First-principles data

F at the Σ5 (001) twist grain boundary in fcc Ir, one solute atom per 0.74 nm² by RPBE (remark: the same calculation in r2SCAN missed its lab check) => solute segregation energy to the lowest-energy site from a substitutional site in bulk Ir (negative if bound) -1.49 eV